plutonium cobalt carbide (PuCoC2) in Amm2, +2.25% biaxial strain in (001), no Poisson relaxation; vdW-DF2; magnetization M: 1.24 μB/atom
intermetallic MnFe7 in Im-3m; r2SCAN meta-GGA; magnetization M: 2.77 μB/atom
neptunium phosphide (NpP) in Pm-3m; HSE06 hybrid DFT; magnetization M: 1.98 μB/atom
NaReF6 in Fm-3m; PBEsol+SOC; magnetization M: 0.23 μB/atom
intermetallic Co2CuAl in P4/mmm; DFT-LDA; magnetization M: 0.51 μB/atom
manganese iron zinc carbide (Mn2FeZnC) in P4/mmm; vdW-DF2; magnetization M: 1.21 μB/atom
barium iron lead sulfide (Ba2FePbS6) in P4/mmm; DFT (PBEsol); magnetization M: 0.37 μB/atom
manganese palladium nickel antimonide (Mn2PdNiSb2) in R3m, biaxially strained by +2% in the (0001) plane; r2SCAN meta-GGA; magnetization M: 1.38 μB/atom